Simulation summary

DFT-PBEsol gives VCo₃Ni₂ in #12 (remark: doubtful: the cell and its end members may not have kept one structure) an alloy formation enthalpy from the C2/m parent compounds VNi₅ and VCo₅ of 20.53 meV per atom.